[MS-PBEl] barium strontium magnesium telluride (BaSr2MgTe4) (P2/m, monoclinic): volume = 37 A^3/atom